Compound & Case & Functional & Remark & log10 of the forward rate constant in site⁻¹ s⁻¹ at 200 °C and unit coverages & log10 of the forward rate constant in site⁻¹ s⁻¹ at 300 °C and unit coverages & log10 of the forward rate constant in site⁻¹ s⁻¹ at 400 °C and unit coverages \\
\hline
MoI$_4$* + H* → MoI$_3$* + HI* on Mo(110) predosed to 10.7 H per nm² & 1.12 nm² cell & harmonic transition-state theory on RPBE//rev-vdW-DF2 & it may split as it lands; the barrier may be too high, as the path starts above the reactants' lowest state; close to its periodic image, so may depend on the cell's size; only an estimate, as no saddle converged; may be too fast, as any rise to the separated fragments isn't counted & -11.2 & -6.9 & -3.9 \\